DFT results

r2SCAN + T-matrix and Boltzmann transport run on ZB GaAs, Ga-site Au, charge -2, no free-carrier scattering, 1e20 defects/cm³ (remark: this method missed its lab check on dopants that give free carriers; the defect's scattering is probably a little low) finished: mean phonon-defect scattering rate from the force-constant change alone (0.5 THz) = 0.020 ns⁻¹, mean phonon-defect scattering rate from the force-constant change alone (1 THz) = 0.52 ns⁻¹, mean phonon-defect scattering rate from the force-constant change alone (1.5 THz) = 27 ns⁻¹, mean phonon-defect scattering rate from the force-constant change alone (2 THz) = 62 ns⁻¹, mean phonon-defect scattering rate from the force-constant change alone (3 THz) = 57 ns⁻¹, mean phonon-defect scattering rate from the force-constant change alone (4 THz) = 3.1 ns⁻¹
r2SCAN + T-matrix and Boltzmann transport run on tetragonal rutile SnO₂, O-site P, charge +5, P relaxed off the site, like an interstitial beside a vacancy, no free-carrier scattering, 1e20 defects/cm³ (remark: this method missed its lab check on dopants that give free carriers; the defect's scattering is probably a little low; its structure depends on the supercell's size) finished: mean phonon-defect scattering rate from the force-constant change alone (1.5 THz) = 30 ns⁻¹, mean phonon-defect scattering rate from the force-constant change alone (2 THz) = 210 ns⁻¹, mean phonon-defect scattering rate from the force-constant change alone (3 THz) = 240 ns⁻¹, mean phonon-defect scattering rate from the force-constant change alone (4 THz) = 210 ns⁻¹, mean phonon-defect scattering rate from the force-constant change alone (6 THz) = 240 ns⁻¹, mean phonon-defect scattering rate from the force-constant change alone (8 THz) = 230 ns⁻¹
r2SCAN + T-matrix and Boltzmann transport run on diamond (C), substitutional Nb atom, charge +1, Nb relaxed off the site, no free-carrier scattering, 1e20 defects/cm³ (remark: this method missed its lab check on dopants that give free carriers) finished: mean phonon-defect scattering rate from the force-constant change alone (4 THz) = 0.39 ns⁻¹, mean phonon-defect scattering rate from the force-constant change alone (6 THz) = 2.1 ns⁻¹, mean phonon-defect scattering rate from the force-constant change alone (8 THz) = 7.4 ns⁻¹, mean phonon-defect scattering rate from the force-constant change alone (12 THz) = 61 ns⁻¹, mean phonon-defect scattering rate from the force-constant change alone (16 THz) = 190 ns⁻¹, mean phonon-defect scattering rate from the force-constant change alone (24 THz) = 150 ns⁻¹
PBEsol (partly with r2SCAN force constants) + T-matrix and Boltzmann transport run on wurtzite ZnO, Zn-site Ni, charge +1, 3 unpaired electrons, no free-carrier scattering, 1e20 defects/cm³ (remark: the same calculation in r2SCAN missed its lab check on dopants that give free carriers; the defect's scattering is probably a little low; leaves out scattering by the defect's spin or reorientation) finished: mean phonon-defect scattering rate from the force-constant change alone (1.5 THz) = 0.31 ns⁻¹, mean phonon-defect scattering rate from the force-constant change alone (2 THz) = 0.98 ns⁻¹, mean phonon-defect scattering rate from the force-constant change alone (3 THz) = 11 ns⁻¹, mean phonon-defect scattering rate from the force-constant change alone (4 THz) = 13 ns⁻¹
PBEsol (partly with r2SCAN force constants) + T-matrix and Boltzmann transport run on sapphire (Al₂O₃), Al-site Rh, neutral, 1e20 defects/cm³ (remark: the same calculation in r2SCAN missed its lab check) finished: mean phonon-defect scattering rate from the force-constant change alone (2 THz) = 0.22 ns⁻¹, mean phonon-defect scattering rate from the force-constant change alone (3 THz) = 1.1 ns⁻¹, mean phonon-defect scattering rate from the force-constant change alone (4 THz) = 3.7 ns⁻¹, mean phonon-defect scattering rate from the force-constant change alone (6 THz) = 19 ns⁻¹, mean phonon-defect scattering rate from the force-constant change alone (8 THz) = 33 ns⁻¹, mean phonon-defect scattering rate from the force-constant change alone (12 THz) = 75 ns⁻¹
HSE06 (partly with r2SCAN force constants) + T-matrix and Boltzmann transport run on 4H-SiC, Si-site Ta, 4H polytype, quasi-cubic (k) Si site, charge +1, no free-carrier scattering, 1e20 defects/cm³ (remark: the same calculation in r2SCAN missed its lab check on dopants that give free carriers; the defect's scattering is probably a little low; from a small supercell, whose images affect the defect strongly) finished: mean phonon-defect scattering rate from the force-constant change alone (2 THz) = 0.23 ns⁻¹, mean phonon-defect scattering rate from the force-constant change alone (3 THz) = 1.2 ns⁻¹, mean phonon-defect scattering rate from the force-constant change alone (4 THz) = 4.2 ns⁻¹, mean phonon-defect scattering rate from the force-constant change alone (6 THz) = 35 ns⁻¹, mean phonon-defect scattering rate from the force-constant change alone (8 THz) = 94 ns⁻¹, mean phonon-defect scattering rate from the force-constant change alone (12 THz) = 31 ns⁻¹
HSE06 (partly with r2SCAN force constants) + T-matrix and Boltzmann transport run on diamond-cubic Ge (Fd-3m), Li on Ge's site, charge -3, Li relaxed off the site, like an interstitial beside a vacancy, no free-carrier scattering, 1e20 defects/cm³ (remark: the same calculation in r2SCAN missed its lab check on dopants that give free carriers; rough, as its electronic state depends on the k-points; rough, as an atom is too loosely held to be harmonic) finished: mean phonon-defect scattering rate from the force-constant change alone (0.5 THz) = 0.27 ns⁻¹, mean phonon-defect scattering rate from the force-constant change alone (1 THz) = 6.3 ns⁻¹, mean phonon-defect scattering rate from the force-constant change alone (1.5 THz) = 61 ns⁻¹, mean phonon-defect scattering rate from the force-constant change alone (2 THz) = 120 ns⁻¹, mean phonon-defect scattering rate from the force-constant change alone (3 THz) = 100 ns⁻¹, mean phonon-defect scattering rate from the force-constant change alone (4 THz) = 140 ns⁻¹
r2SCAN + T-matrix and Boltzmann transport run on zinc-blende GeSi (F4̄3m), Ge-site Se, ordered model, charge +2, no free-carrier scattering, 1e20 defects/cm³ (remark: this method missed its lab check on dopants that give free carriers; the real, disordered material conducts heat much less well) finished: mean phonon-defect scattering rate from the force-constant change alone (0.5 THz) = 0.0041 ns⁻¹, mean phonon-defect scattering rate from the force-constant change alone (1 THz) = 0.068 ns⁻¹, mean phonon-defect scattering rate from the force-constant change alone (1.5 THz) = 0.36 ns⁻¹, mean phonon-defect scattering rate from the force-constant change alone (2 THz) = 1.3 ns⁻¹, mean phonon-defect scattering rate from the force-constant change alone (3 THz) = 14 ns⁻¹, mean phonon-defect scattering rate from the force-constant change alone (4 THz) = 12 ns⁻¹
r2SCAN + T-matrix and Boltzmann transport run on monoclinic ZrO2 (P21/c), In on Zr's site, charge -1, no free-carrier scattering, 1e20 defects/cm³ (remark: this method missed its lab check on dopants that give free carriers; the defect's scattering is probably a little low; the host's anharmonic force constants fit less well than usual) finished: mean phonon-defect scattering rate from the force-constant change alone (1.5 THz) = 0.70 ns⁻¹, mean phonon-defect scattering rate from the force-constant change alone (2 THz) = 2.2 ns⁻¹, mean phonon-defect scattering rate from the force-constant change alone (3 THz) = 15 ns⁻¹, mean phonon-defect scattering rate from the force-constant change alone (4 THz) = 27 ns⁻¹, mean phonon-defect scattering rate from the force-constant change alone (6 THz) = 26 ns⁻¹, mean phonon-defect scattering rate from the force-constant change alone (8 THz) = 46 ns⁻¹
HSE06 (partly with r2SCAN force constants) + T-matrix and Boltzmann transport run on wurtzite GaN (P6₃mc), N-site P, neutral, 1e20 defects/cm³ (remark: the same calculation in r2SCAN missed its lab check) finished: mean phonon-defect scattering rate from the force-constant change alone (1 THz) = 0.021 ns⁻¹, mean phonon-defect scattering rate from the force-constant change alone (1.5 THz) = 0.12 ns⁻¹, mean phonon-defect scattering rate from the force-constant change alone (2 THz) = 0.44 ns⁻¹, mean phonon-defect scattering rate from the force-constant change alone (3 THz) = 3.9 ns⁻¹, mean phonon-defect scattering rate from the force-constant change alone (4 THz) = 40 ns⁻¹, mean phonon-defect scattering rate from the force-constant change alone (6 THz) = 39 ns⁻¹
r2SCAN + T-matrix and Boltzmann transport run on zinc-blende BN, B-site Na, charge +1, 3 unpaired electrons, no free-carrier scattering, 1e20 defects/cm³ (remark: this method missed its lab check on dopants that give free carriers; the defect's scattering is probably a little low; leaves out scattering by the defect's spin or reorientation) finished: mean phonon-defect scattering rate from the force-constant change alone (3 THz) = 1.8 ns⁻¹, mean phonon-defect scattering rate from the force-constant change alone (4 THz) = 8.2 ns⁻¹, mean phonon-defect scattering rate from the force-constant change alone (6 THz) = 380 ns⁻¹, mean phonon-defect scattering rate from the force-constant change alone (8 THz) = 250 ns⁻¹, mean phonon-defect scattering rate from the force-constant change alone (12 THz) = 88 ns⁻¹, mean phonon-defect scattering rate from the force-constant change alone (16 THz) = 130 ns⁻¹
PBEsol (partly with r2SCAN force constants) + T-matrix and Boltzmann transport run on ZnInGaO4 (R3m), N on O's site, ordered model, (3 Ga + 1 Zn)-coordinated O site, charge -1, no free-carrier scattering, 1e20 defects/cm³ (remark: the same calculation in r2SCAN missed its lab check on dopants that give free carriers; the defect's scattering is probably a little low; the real, disordered material conducts heat much less well) finished: mean phonon-defect scattering rate from the force-constant change alone (0.5 THz) = 0.0053 ns⁻¹, mean phonon-defect scattering rate from the force-constant change alone (1 THz) = 0.077 ns⁻¹, mean phonon-defect scattering rate from the force-constant change alone (1.5 THz) = 0.39 ns⁻¹, mean phonon-defect scattering rate from the force-constant change alone (2 THz) = 2.3 ns⁻¹, mean phonon-defect scattering rate from the force-constant change alone (3 THz) = 9.1 ns⁻¹, mean phonon-defect scattering rate from the force-constant change alone (4 THz) = 17 ns⁻¹
HSE06 (partly with r2SCAN force constants) + T-matrix and Boltzmann transport run on monoclinic Ga₂O₃, Ga-site Co, octahedral Ga site, neutral, 1e20 defects/cm³ (remark: the same calculation in r2SCAN missed its lab check; the longest shear waves are probably too slow) finished: mean phonon-defect scattering rate from the force-constant change alone (1 THz) = 0.068 ns⁻¹
r2SCAN + T-matrix and Boltzmann transport run on Si-I, substitutional Y atom, charge +1, Y relaxed off the site, no free-carrier scattering, 1e20 defects/cm³ (remark: this method missed its lab check on dopants that give free carriers; rough, as its electronic state depends on the k-points; sensitive to a small gap between the defect's levels) finished: mean phonon-defect scattering rate from the force-constant change alone (1 THz) = 0.37 ns⁻¹, mean phonon-defect scattering rate from the force-constant change alone (1.5 THz) = 2.1 ns⁻¹, mean phonon-defect scattering rate from the force-constant change alone (2 THz) = 10 ns⁻¹, mean phonon-defect scattering rate from the force-constant change alone (3 THz) = 73 ns⁻¹, mean phonon-defect scattering rate from the force-constant change alone (4 THz) = 200 ns⁻¹, mean phonon-defect scattering rate from the force-constant change alone (6 THz) = 140 ns⁻¹
HSE06 (partly with r2SCAN force constants) + T-matrix and Boltzmann transport run on cubic GaSb, Sb-site Si, charge -1, no free-carrier scattering, 1e20 defects/cm³ (remark: the same calculation in r2SCAN missed its lab check on dopants that give free carriers; the defect's scattering is probably a little low) finished: mean phonon-defect scattering rate from the force-constant change alone (0.5 THz) = 0.0013 ns⁻¹, mean phonon-defect scattering rate from the force-constant change alone (1 THz) = 0.052 ns⁻¹, mean phonon-defect scattering rate from the force-constant change alone (1.5 THz) = 1.9 ns⁻¹, mean phonon-defect scattering rate from the force-constant change alone (2 THz) = 8.8 ns⁻¹, mean phonon-defect scattering rate from the force-constant change alone (3 THz) = 0.96 ns⁻¹
PBEsol (partly with r2SCAN force constants) + T-matrix and Boltzmann transport run on zinc-blende InP (F-43m), As on P's site, neutral, 1e20 defects/cm³ (remark: the same calculation in r2SCAN missed its lab check) finished: mean phonon-defect scattering rate from the force-constant change alone (0.5 THz) = 0.00091 ns⁻¹, mean phonon-defect scattering rate from the force-constant change alone (1 THz) = 0.029 ns⁻¹, mean phonon-defect scattering rate from the force-constant change alone (1.5 THz) = 1.0 ns⁻¹, mean phonon-defect scattering rate from the force-constant change alone (2 THz) = 7.1 ns⁻¹, mean phonon-defect scattering rate from the force-constant change alone (3 THz) = 0.20 ns⁻¹